DFT results

| Formula | Space group | Functional | Result |
|---|---|---|---|
| La2In3N5 | Pmn21 | PET-MAD, harmonic, on a structure that the potential relaxed and DFT didn't | lowest zone-center optical phonon frequency (MLIP, imaginary shown as negative) 14 cm⁻¹; ML-potential frequency of the top Gamma-point phonon excluding the LO shift 629 cm⁻¹; MLIP-predicted frequency of the softest cell-doubling mode (negative for an unstable mode) 7 cm⁻¹; most negative phonon frequency (MLIP, 0 if no imaginary modes) 0 cm⁻¹; highest phonon wavenumber calculated with a machine-learning force field 629 cm⁻¹; average vibrational frequency calculated with a machine-learned force field 286 cm⁻¹ |
| C4Mn3Mo9 | P63/mmc | r2SCAN | incompressibility 186 GPa |